First-principles data

Task: estimate the GGA-PBE result for GaAl2InSb4 (Pmm2, No. 25).
Answer: crystallographic density D_x 4.766 g cm⁻³, mean NN distance 2.714 Å, a-axis length 4.474 Å, unit-cell edge length b 8.961 Å, lattice constant c 6.306 Å and average distance between Ga and its 4 nearest neighbours 2.700 Å